First-principles data

| compound | symmetry | case | functional | remark | result |
|---|---|---|---|---|---|
| gas-phase dissociation HfCl2(NEtMe) → HfCl2 + NEtMe | - | - | CCSD(T)//ωB97X-D3(BJ) | not checked against measurements; spin-contaminated | bond dissociation energy at 0 K 4.08 eV |
| reaction Ni(CH2CHCH2)(Cp)* → Ni(Cp)* + CH2CHCH2* on Ni/Si-terminated NiSi(111) precovered with 3.5 CH3 per nm² | - | simulation cell of 1.16 nm² in the surface plane | RPBE//rev-vdW-DF2 | the layer rearranges into a higher form than its reference, and a lower one may exist; DFT didn't follow the whole path; it binds differently on the clean surface | energy of the transition state less that on the clean surface, both relative to the gas 1.27 eV |
| amorphous mixed oxide of indium, gallium and zinc in the atomic proportions 3:2:1 | - | Zn atom (bonded to 5 O at 1.92 to 2.46 Å), sample 4, generated by quenching, no defect introduced | r2SCAN meta-GGA | such values missed their lab check; a learned potential made the glass | quadrupole coupling C_Q of ⁶⁷Zn -27.3 MHz; field-gradient asymmetry η 0.78 |
| a-SiO2 surface model carrying 1.4 free OH per square nanometre | - | one impact of a neutral 50 eV Ar atom, incident at 55° from the normal, on a line that passes 1.36 Å from O 3.6 Å below the top and 1.60 Å from O 4.2 Å below the top, slab at 0 K, at the moment of the greatest force on the projectile | RPBE on r2SCAN geometries | not checked against measurements; one trajectory, not a mean; a learned potential made the glass | potential energy (relative to the slab at rest and the projectile far away) 21.31 eV |
| tantalum phosphide | I41md, no. 109 | freestanding 1.14-nm-thick (001)-oriented thin film, 8 atomic layers thick, inequivalent surfaces, Ta-terminated top covered by an ordered hydrogen overlayer at 9 atoms nm⁻² | r2SCAN meta-GGA | - | density of states at the Fermi level (per atom of the conductor) 0.402 states/(eV atom) |
| (Al, Ta):ZrO2, antipolar orthorhombic Pbca, Al/(all cations) = 6.25%, Ta/(all cations) = 6.25% | - | epitaxially strained to the (001) plane of the polar phase at 0% biaxial strain, in its own lowest-energy orientation, single Zr28Al2Ta2O64 SQS | r2SCAN meta-GGA | not checked against measurements | energy relative to the polar Pca21 film 23.5 meV per formula unit |
| CH3CH2CH2* dissociation to CH3CHCH2* + H* at the (100) surface of rhodium | - | - | r2SCAN+rVV10//rev-vdW-DF2 | not checked against measurements | reaction energy (each species adsorbed separately) -0.56 eV |
| Si0.5Ge0.5(100)-(2×1):Cl with one Cl per dimer atom | - | O atom (bonded to 2 Si of the surface) of adsorbed atomic O, coverage 0.82 × 10¹⁴ cm⁻² | PBEsol ΔSCF on r2SCAN+rVV10 geometries | not checked against measurements; one random arrangement of the alloy; a bond of the surface opens | core-level O 1s binding-energy shift (relative to O bonded to 2 H in gaseous H2O) -2.78 eV |
| rutile TiO2 | P42/mnm | Ga on Ti's site next to a vacancy of O, charge +2, spin 1/2, about C1 symmetry, nucleus: O with 2 Ti at 1.91 to 2.00 Å and 1 Ga at 1.96 Å, 2.67 Å from the atom with the most spin | DD-PBE0 on HSE06 geometries | - | isotropic ¹⁷O hyperfine coupling a -3.16 MHz; axial ¹⁷O hyperfine coupling b (A∥ = a + 2b) -5.25 MHz; quadrupole coupling eQVzz/h of ¹⁷O -3.15 MHz; net spin on the atom (in its Voronoi cell) 0.028 electrons |
| molybdenum phosphide | P-6m2, no. 187 | Ga substituting for P | RPBE on r2SCAN geometries | not checked against measurements | solution energy (against bulk Ga and bulk P) 1.49 eV |
| bare m-HfO2(-111) | - | band of the C-H stretch of CH3 bonded to Si (one mode per cell) at the reacting site after the step SiMe2(NMe2)2 → SiMe2(NMe2)* + NMe2*, lateral cell size 1.3 nm² | GGA-PBEsol | not checked against measurements; the product may have lower forms | infrared intensity (per cell, field normal to the surface) 0.2 km/mol |
| glassy In2O3 | - | In atom (bonded to 4 O; 2.94 Å from the defect) at interstitial H (charge +1; as a hydroxyl; nearest metals In at 2.4 Å, In at 2.7 Å, In at 2.8 Å, In at 2.9 Å and In at 3.7 Å) | HSE06 on r2SCAN geometries | such values missed their lab check, which had only other elements; a learned potential made the glass | quadrupole coupling C_Q of ¹¹⁵In 234 MHz |
| Al1 Ga1 Sb2 | P-4m2, no. 115 | Er substituting for Ga, ordered alloy, at the chemical-potential limit that minimizes the defect formation energy, μ_Er = -2.23 eV and μ_Ga = 0 eV referenced to the elements | r2SCAN+rVV10 with HSE06 band edges | the defect may not keep this charge in a larger cell; the guest's 4f shell is frozen; not checked against measurements | formation energy with Fermi level at valence band top (charge -1) 3.77 eV |
| β-Si3N4(0001) with 6.0 NH2 and 6.0 NH per nm² | - | band of the symmetric N-H stretch of weakly hydrogen-bonded NH2 bonded to Si (3 modes per cell) at the reacting site before the step N-H* + Si(nPr)(OMe)3 → N-Si(nPr)(OMe)2* + MeOH, 1.5 nm² cell | GGA-PBEsol | not checked against measurements; rough, from few k-points | infrared intensity (per cell, summed over both in-plane directions) 760 km/mol |
| Si-terminated bare CoSi2(111) surface (outermost trilayer Si-Co-Si) | - | intact adsorbed tBuOH, coverage 0.91 × 10¹⁴ cm⁻² | r2SCAN on r2SCAN+rVV10 geometries | - | work function with the adsorbate 3.92 eV |
| H interstitial near the amorphous La2O3/amorphous SiO2 interface | - | d = 3.0 Å from interface 2 into a-La2O3, first shell: 1 La / 1 O (charge +1), 3 La (charge -1) | HSE06 hybrid DFT | one site in one model; its depth differs with its charge; this method missed its lab check; includes rebonding | mass-weighted displacement ΔQ between the charge states (+1/-1) 12.2 amu^½ Å |
| palladium silicide | P-62m, no. 189 | Fe2P structure, sheared on the (01-10) plane in the [0001] direction, all other stresses zero | r2SCAN meta-GGA | past the first instability in r2SCAN | strain normal to the plane (at 10.5% shear strain) 1.9 %; strain normal to the plane (at 14% shear strain) 3.4 %; strain normal to the plane (at 15.8% shear strain) 4.7 %; strain normal to the plane (at 16.7% shear strain) 5.5 %; strain normal to the plane (at 17.5% shear strain) 6.5 %; strain normal to the plane (at 17.9% shear strain) 6.4 % |
| silicon adatom on copper (110) | - | - | transition-state theory on PBEsol with r2SCAN+rVV10's prefactor | the same calculation in r2SCAN+rVV10 missed its lab check on barriers | rate per path of hopping in the easiest direction (25 °C) 1.1e+07 s⁻¹; rate per path of hopping in the easiest direction (100 °C) 1.4e+08 s⁻¹; rate per path of hopping in the easiest direction (250 °C) 2.7e+09 s⁻¹; rate per path of hopping in the easiest direction (400 °C) 1.4e+10 s⁻¹ |
| Ir in place of one Ti atom 4.2 Å below the Al-terminated γ-TiAl(110) surface | - | indices of the four-atom cell | RPBE on rescaled rev-vdW-DF2 geometries | the same calculation in rev-vdW-DF2 missed its lab check on pure metals | substitution energy (Ir taken from solid Ir, Ti returned to solid Ti) -0.52 eV |
| (0001) surface of AlN, three quarters of its topmost aluminum atoms capped by OH and the remainder by H2O, following adsorption of 4.0 HF per square nanometer | - | lateral cell area of 1.00 nm² | r2SCAN+rVV10 | a rebuilt layer, which a real surface needn't reach; from a provisional projection; the polar slab has an unscreened field; the starting surface has a lower form | mean ICOHP of the intact back bonds to N before the modification (surface Al bonded to 1 F of the added atoms) -5.58 eV; mean ICOHP of the intact back bonds to N after the modification (surface Al bonded to 1 F of the added atoms) -5.71 eV |
| Mo(PhEt)2 adsorbed on Mo(321) precovered with 5.4 CO per nm² | - | 1.67 nm² cell, PhEt: ethylbenzene | RPBE//rev-vdW-DF2 | the same calculation in rev-vdW-DF2 missed its lab check on clean surfaces; an adsorbate's ring lies on the surface, and has nearly left its metal | adsorption energy (negative if bound) -1.11 eV; change in adsorption energy from the clean surface (positive if weaker) 1.77 eV |
| an extra Sr atom in phosphosilicate glass with one P to eight Si | - | charge +2, mean over cells | r2SCAN+rVV10 on r2SCAN geometries | not checked against measurements; the glass is a bond-switching model | barrier to migrate 10 Å from its lowest site 1.97 eV |
| the reaction SiH3CH3* → CH3* + SiH3* on Si-terminated Mo3Si(110) precovered with 17.7 F per nm² | - | 1.35 nm² cell | harmonic transition-state theory on RPBE//rev-vdW-DF2 | the surface itself rearranges; the layer rearranges into a higher form than its reference, and a lower one may exist; only an estimate, as no saddle converged; the reactant is unbound in this method, so this means little | log10 of the forward rate constant in s⁻¹ (200 °C) -38.5; log10 of the forward rate constant in s⁻¹ (300 °C) -30.0; log10 of the forward rate constant in s⁻¹ (400 °C) -24.1 |
| titanium disilicide | Cmcm, no. 63 | C49 structure, axes a < c < b, uniaxial tension along [001], other stresses relaxed | r2SCAN meta-GGA | this method missed its lab check; in r2SCAN an instability sets in before the peak | ideal tensile strength (first peak of the true stress) 28.8 GPa; ratio of the ideal strength to the Young's modulus 0.102 |
| wurtzite BeO | P63mc | Li on Be's site next to a vacancy of O, in its lowest form at each charge | HSE06 hybrid DFT | not checked against measurements | change in formation energy at a hydrostatic volume change of -1.5% (charge +1, Fermi level at the valence band top) 150 meV; change in formation energy at a hydrostatic volume change of +1.5% (charge +1, Fermi level at the valence band top) -156 meV; change in formation energy at -2% biaxial strain in the (001) plane (charge +1, Fermi level at the valence band top) 351 meV; change in formation energy at +2% biaxial strain in the (001) plane (charge +1, Fermi level at the valence band top) -321 meV; change in formation energy at -1% strain under uniaxial stress along [100] in the most favourable orientation (charge +1, Fermi level at the valence band top) 52 meV; change in formation energy at +1% strain under uniaxial stress along [100] in the most favourable orientation (charge +1, Fermi level at the valence band top) -80 meV |
| La on Hf's site near the interface of amorphous HfO2 on amorphous InGaZn4O7 | - | 0.8 Å into the amorphous HfO2 from interface 1, at a site bonded to 5 O | HSE06 hybrid DFT | one site in one model; a metastable level; this method missed its lab check | transition level above valence band of amorphous InGaZn4O7 (0/-1) 1.15 eV; transition level below conduction band of amorphous InGaZn4O7 (0/-1) 1.32 eV; transition level above valence band of amorphous HfO2 (0/-1) 0.88 eV; transition level below conduction band of amorphous HfO2 (0/-1) 4.68 eV |
| In monomer at an A step (square microfacet) on Ru(0001) | - | - | transition-state theory on RPBE with PBEsol's prefactor | the same calculation in r2SCAN+rVV10 missed its lab check on barriers; only a scale, as the barrier is under 3 kT | rate per path of hopping on the terrace (25 °C) 9.9e+10 s⁻¹; rate per path of hopping on the terrace (100 °C) 1.7e+11 s⁻¹; rate per path of hopping on the terrace (250 °C) 2.9e+11 s⁻¹; rate per path of hopping on the terrace (400 °C) 4.1e+11 s⁻¹ |
| TiN(001)/m-HfO2(010)/TiN(001) stack with 7.5 extra O atoms per nm² | - | O atom (bonded to 1 Ti at 1.98 Å and 2 Hf at 2.12 Å; 2.4 Å from the defect's centre; 1.9 Å into the monoclinic HfO2(010) from the electrode's outer plane) at an O vacancy (4.1 Å into the monoclinic HfO2(010) from the electrode's outer plane) in a stack | LAK ΔSCF on r2SCAN geometries | atoms' shifts narrowly missed their lab check; one small model of the interface; includes a wider rearrangement of the stack; atoms move off their sites; the defect has rebonded away from its first site; a lower structure may be missing; the oxide's binding energies are probably too high | core-level O 1s binding energy (from the Fermi level, calibrated to one measured line) 530.48 eV |
| hexagonal lanthana | P-3m1, no. 164 | Hf substituting for La paired with N substituting for O, charge +3, at a 4-fold site of O, C1 symmetry, local vibrational mode: the only one found about its light atoms, mainly a stretch of O-N | r2SCAN meta-GGA | - | share of the mode's kinetic energy (on the defect's N) 0.54; share of the mode's kinetic energy (on an O 1.37 Å from the defect's N) 0.46; angle of the motion from the c axis (for the defect's N) 58 degrees |
| 4H-silicon carbide | - | Mg substituting for Si paired with N substituting for C, 4H polytype, charge -1, on the Si site with 4 C at 1.88 to 1.89 Å and the C site with 4 Si at 1.88 to 1.90 Å, atom: Mg with 3 C at 2.07 to 2.09 Å and 1 N at 2.09 Å, part of the defect | r2SCAN ΔSCF | such values missed their lab check, which had only other elements; the frozen core may make Mg's shifts 10 to 20% too large | core-level Mg 2p binding-energy shift (relative to Mg on Si's site at charge -2) 0.99 eV; initial-state part of the Mg 2p shift (relative to Mg on Si's site at charge -2) 0.90 eV; final-state (screening) part of the Mg 2p shift (relative to Mg on Si's site at charge -2) 0.09 eV |
| monoclinic HfO2(001) film on an amorphous SiO2 substrate | - | O atom (bonded to 4 Hf at 2.08 to 2.42 Å; 2.1 Å from the defect's centre; 5.3 Å into the monoclinic HfO2 from the interface) at an O vacancy (charge +2; 5.9 Å into the monoclinic HfO2 from the interface) in a stack | PBEsol ΔSCF on HSE06 geometries | atoms' shifts narrowly missed their lab check; one small model of the interface | core-level O 1s binding-energy shift (relative to the same atom without the defect) 0.78 eV; initial-state part of the O 1s shift (relative to the same atom without the defect) 0.86 eV; final-state (screening) part of the O 1s shift (relative to the same atom without the defect) -0.08 eV |
| wurtzite gallium(III) nitride | - | Cd substituting for Ga paired with Cd substituting for Ga, charge -1, spin 1/2, about Cs symmetry, nucleus: Ga with 4 N at 1.92 to 1.96 Å, 4.59 Å from the atom with the most spin, mean of 2 alike | DD-PBE0 on HSE06 geometries | - | quadrupole coupling eQVzz/h of ⁶⁹Ga -8.39 MHz; net spin on the atom (in its Voronoi cell) 0.000 electrons |